Simulation summary

When La2CuNi2 intermetallic in Immm is calculated with PET-OMat-S (machine-learned potential), the isotropic shear modulus μ (Hill approximation) is 20.36 GPa, the isotropic Young's modulus in the Voigt–Reuss–Hill (VRH) scheme is 56.08 GPa, the Poisson's ratio (Voigt–Reuss–Hill average) is 0.377, the longitudinal acoustic velocity (polycrystalline average) is 3.660 km s⁻¹, the polycrystalline transverse sound velocity is 1.625 km s⁻¹ and the Debye temperature ΘD from the average sound velocity is 201.9 K.
When LiYAuIn intermetallic in F-43m is calculated with GGA-PBEsol, the isotropic shear modulus μ (Hill approximation) is 47.45 GPa, the isotropic Young's modulus in the Voigt–Reuss–Hill (VRH) scheme is 119.8 GPa, the elastic stiffness c11 is 121.9 GPa, the elastic stiffness c12 is 64.98 GPa, the elastic stiffness c44 is 66.84 GPa and the Poisson's ratio (Voigt–Reuss–Hill average) is 0.262.
When Ca2Mg3Ag intermetallic in R-3m is calculated with GGA-PBEsol, the isotropic shear modulus μ (Hill approximation) is 19.66 GPa, the isotropic Young's modulus in the Voigt–Reuss–Hill (VRH) scheme is 50.06 GPa, the elastic stiffness c11 is 62.99 GPa, the elastic stiffness c12 is 24.25 GPa, the elastic stiffness c13 is 21.83 GPa and the elastic stiffness c33 is 69.26 GPa.
When SrAlInSnO6 in R3 is calculated with SevenNet-l3i5 (machine-learned potential), the isotropic shear modulus μ (Hill approximation) is 59.27 GPa, the isotropic Young's modulus in the Voigt–Reuss–Hill (VRH) scheme is 155.0 GPa, the elastic stiffness c11 is 250.9 GPa, the elastic stiffness c12 is 116.2 GPa, the elastic stiffness c13 is 70.57 GPa and the elastic stiffness c33 is 209.4 GPa.